Computed values

Calculations on (2,4-dimethylpentadienyl)(ethylcyclopentadienyl)ruthenium adsorbed on a full inhibitor layer of trimethoxy(propyl)silane (bound by Si(nPr)(OMe)3 → SiC6H15O3* + ½ H2; 1.9 per nm²), less one molecule per cell, on clean ruthenium (0001) surface (A = 1.57 nm² per cell) with r2SCAN+rVV10 yield a shortest distance from the molecule's C to the surface's Ru of 2.36 Å, a precursor Ru height relative to the top of the undisturbed layer (highest heavy atom) of -0.9 Å and a net QTAIM (Bader) charge of the adsorbed species of -0.12 e.